First-principles data

Q: What does SevenNet-l3i5 (machine-learned potential) give for γ′-Ni₃Ga?
A: The cell volume per atom is 11.4 Å3/atom.